Computed values

We ran HSE12s on the C2NTi6 (101) surface (P42/mnm) (8.7 Å thick) and found that its density of states within about 0.2 eV of the Fermi energy is 0.423 states/eV per atom.